Computed values

## LaZn5 [P6/mmm], r2SCAN structure
LAK + Boltzmann transport with a constant mean free path results
remark: the same calculation in r2SCAN missed its lab check
Hall carrier density at 295 K from the absolute value of the average Hall coefficient: 1.87 ×10²² cm⁻³
Hall mobility per nanometre of carrier mean free path (T = 295 K): 1.88 cm2/V·s

## layered hexagonal Ga0.75Sc0.25N doped with 50 cat% Al, held flat, stress-free, one quasi-random Al24Sc12Ga12N48 cell
HSE06 on r2SCAN+rVV10 geometries results
remark: not checked against measurements
ΔE_VBM with respect to the wurtzite phase (aligned at anion sites): 1.16 eV
CBO with respect to the wurtzite phase (anion-aligned, positive if higher than in wurtzite): -0.15 eV

## bare Ru(0001), RuO4 adsorbed on a full inhibitor layer of hexafluoroacetylacetone (enol) (bound by Hhfac → C5HO2F6* + ½ H2; 2.5 per nm²), 1.57 nm² cell, gas at 10 Pa
transition-state theory on rev-vdW-DF2//r2SCAN+rVV10 results
remark: not checked against measurements; it binds more strongly between the inhibitors; with estimated vibrations
common logarithm of the fraction of sites occupied by the intact molecule at equilibrium at 250 °C, disregarding reactions: -10.0

## WO((CH3)3CN)* → W((CH3)3CN)* + O* on W(110)
RPBE//rev-vdW-DF2 results
remark: the saddle has no imaginary mode on a rigid slab; the barrier may be too low, as DFT didn't follow the whole path
activation energy from the adsorbed reactant: 1.44 eV

## Al [Fm-3m], cleavage on the (110) plane, cut between atomic planes 1.41 Å apart
r2SCAN+rVV10 on r2SCAN geometries results
remark: not checked against measurements
relaxed work of separation W_sep in the 1×1 surface cell (both surfaces combined): 2.61 J/m2
unrelaxed work of separation (both surfaces combined): 2.64 J/m2
maximum traction under rigid separation (estimated at the r2SCAN peak-traction opening): 14.4 GPa

## hydroxylated monoclinic HfO2(-111), with 2.3 terminal OH and 2.3 bridging OH per nm², Cl atom (in C3H7Cl2Si; bonded to Si; accepting an H bond from O) of reacted Si(nPr)Cl3 (split into C3H7Cl2Si (on Hf and O) and Cl (on Hf)), coverage 0.76 per nm²
HSE06 ΔSCF on r2SCAN+rVV10 geometries results
remark: its lab check passed, but had no case like this; other products may be lower
Cl 2p3/2 binding energy (referenced to the vacuum level of the adsorbate-free surface, calibrated to one measured line): 205.11 eV

## Al2O3 with an amorphous structure, reaction Al-O + H2O → Al-OH + H-O of one molecule with one Al-O bond, at one 1.83 Å bond picked for a low transition state and for a low product, with the attacked Al bonded to 5 O, and the leaving O to 3 Al at angles of 118° and 148° to the bond
transition-state theory on r2SCAN+rVV10 results
remark: not checked against measurements; a learned potential made the glass; other bonds change too; the search is unsure in glasses with a metal; no tunnelling or back reaction
log₁₀ of the elementary-step rate constant in s⁻¹ once the molecule has reached the bond, at 400 °C: 12.3
log₁₀ of the elementary-step rate constant in s⁻¹ once the molecule has reached the bond, at 900 °C: 12.7

## lanthanum monobismuthide [Fm-3m], r2SCAN structure
DFT-PBEsol results
remark: without dispersion, so weakly bound layers or chains may lie too far apart
ρ₀λ product (constant mean free path approximation): 115 ×10⁻¹⁶ Ω m²